formula	system	theory	remark	result
Si(100)-(2×1)-H phase with all dimers doubly occupied as H–Si–Si–H	band of the umbrella of CH3 bonded to C (mixed with the wag of CH2 bonded to C and N; 7 modes per cell) at the reacting site after the step Si-H* + Hf(NEt2)4 → Si-Hf(NEt2)3* + HNEt2, 1.2 nm² cell	GGA-PBEsol	not checked against measurements; the product may have lower forms; rough, from few k-points	infrared intensity (per cell, summed over both in-plane directions) 160 km/mol
α-cristobalite SiO2(101) surface with 4.9 single silanol groups per nm²	band of the Mo-N stretch of N bonded to C and Mo (mixed with the C-N stretch of N bonded to C and Mo; rock of CH3 bonded to C; one mode per cell) at the reacting site after the step O-H* + Mo(NtBu)2(NMe2)2 → O-Mo(NtBu)2(NMe2)* + HNMe2, 1.6 nm² cell	rev-vdW-DF2	not checked against measurements; the product may have lower forms	infrared intensity (per cell, field normal to the surface) 5.5 km/mol
β-Si3N4(0001) with 6.0 OH/nm² and 6.0 NH/nm²	band of the rock of CH3 bonded to N (the 3rd highest in wavenumber of 3 such; 6 modes per cell) at the reacting site after the step O-H* + Hf(NMe2)4 → O-Hf(NMe2)3* + HNMe2, 1.5 nm² cell	r2SCAN+rVV10	not checked against measurements; the product may have lower forms	infrared intensity (per cell, field normal to the surface) 4.7 km/mol
amorphous InGaZnO4 surface with 6.9 OH groups per nm²	band of the O-H stretch of weakly hydrogen-bonded OH bonded to Ga (one mode per cell) at the reacting site before the step O-H* + O-ZnEt* → (O)2Zn* + C2H6 (earlier: ZnEt2 binds at O-H and loses Et as C2H6), 1.2 nm² cell	GGA-PBEsol	not checked against measurements; one small patch, and a learned potential made the glass	infrared intensity (per cell, field normal to the surface) 0.1 km/mol
bare (0001)-oriented Ru	band of the C-C stretch of CH bonded to two C and Ru (the 3rd highest in wavenumber of 5 such; one mode per cell) at the reacting site after the step RuCp2 → Ru(C5H5)* + C5H5*, 1.0 nm² cell	rev-vdW-DF2	not checked against measurements; the product may have lower forms	infrared intensity (per cell, field normal to the surface) 3.5 km/mol